{"formula": "germanium diiodide", "sg": "P6₃mc, No. 186", "case": "two-dimensional (2D) nanosheet, 4L", "xc": "HSEsol", "conduction-band effective mass [mₑ]": 0.21}
{"formula": "CsKPb₂Br₆", "sg": "Amm2, No. 38", "xc": "DFT-PBEsol", "conduction-band effective mass [mₑ]": 0.58}